Computed values

At the B3LYP-D4/C-PCM level, the first intermediate in the aqueous cleavage of the Zn-O bond of Zn(OH)(H2O)2-OGa(OH)2(H2O) (a cluster model of an oxide of In, Ga, Zn or Sn, such as IGZO or ITO) by HF2⁻ (3 further explicit waters, etchant at 1 mol/L, a path on which the metal first binds the new group; at this point: with the bond whole and a new group other than water on the metal) shows an angle between the newly bound group and the leaving group at the reaction center of 174 °.